DFT results

MACE-MPA-0 (machine-learned potential) gives orthorhombic SnPbO₃ (No. 38) (in the SnGeO₃ lattice) a lowest optical-branch frequency at the BZ center (negative for an imaginary mode) of 22.96 cm-1.